Computed values

RPBE gives Cl diffusion along the coincidence interface of Mo(110) with bcc Ta(110) (9:8 surface cells in registry, relative rotation 19.5°, tantalum strained by 1.1% and 1.1%) (remark: the same calculation in r2SCAN missed its lab check; an idealized interface; metastable, as the host can rebuild around the defect; the defect probably lies lower away from the interface; an atom of the conductor has entered the other material) a segregation energy from the Mo lattice interior, most stable bulk site as reference (negative = stable segregation) of -1.58 eV.

DFT (r2SCAN) predicts that P diffusion along the Σ = 5 symmetrical [001] tilt boundary on the (310) plane in body-centred cubic Mo (remark: this method missed its lab check) has a segregation energy from the Mo lattice interior, most stable bulk site as reference (negative = stable segregation) of -1.61 eV.

DFT (r2SCAN) predicts that N diffusion along the coincidence interface between Mo (110) and Ti (0001) (15:14 surface cells in registry, relative rotation 0.4°, titanium strained by 1.4% and -0.6%) (remark: this method missed its lab check; an idealized interface; metastable, as the host can rebuild around the defect; may depend on the cell's width; some host atoms leave their sites in the lowest form; the defect probably lies lower away from the interface; a lower structure of the clean boundary exists) has a segregation energy from the Mo lattice interior, most stable bulk site as reference (negative = stable segregation) of -3.95 eV.

DFT (r2SCAN) gives N diffusion along the coincidence-site-lattice interface between Mo(110) and Ta-terminated WC-structured TaN(0001) (15:14 lattice match, 0.4° rotation, strains of 1.4% and -0.7% in TaN) (remark: this method missed its lab check; an idealized interface) a segregation energy from the Mo lattice interior, most stable bulk site as reference (negative = stable segregation) of -2.38 eV.